{"formula": "near-interfacial (V_O + N) defect in the a-Al2O3/bixbyite In2O3(001) heterostructure", "case": "within non-crystalline Al2O3, 5.2 Å from interface no. 1", "xc": "HSE06 hybrid DFT", "remark": "one site in one model", "net spin magnetic moment in charge state +3 [μ_B]": 2, "distance from the N atom to its nearest bonded neighbor, O, in the +3 charge state [Å]": 1.248, "IAO charge of the N atom, charge state +3 [e]": -0.03, "maximum Hirshfeld spin moment on a single atom (N), charge state +3 [μ_B]": 1.23}